r²SCAN predicts that the (0 1 0) ordered Mg₀.₂Cd₀.₄Hg₀.₄Te surface (space group Imm2, No. 44) (t_film = 9.2 Å) has a calculated band-gap energy of 1.44 eV.